{"formula": "Sr2PdGa3", "sg": "Fmmm", "xc": "DFT (r2SCAN)", "formation energy [eV/atom]": -0.61}
{"formula": "Hf2Mn4Al3", "sg": "P-3m1", "case": "moments aligned ferromagnetically", "xc": "MS-B86bl", "remark": "doubtful: it includes the strain energy of another functional's geometry", "formation energy [eV/atom]": -0.22}
{"formula": "ScHf2In3", "sg": "Cmmm", "xc": "DFT-PBEsol", "formation energy [eV/atom]": -0.30}
{"formula": "1T''-VTe2", "xc": "hybrid DFT (HSE06)", "remark": "doubtful: it includes the strain energy of another functional's geometry", "formation energy [eV/atom]": -0.40}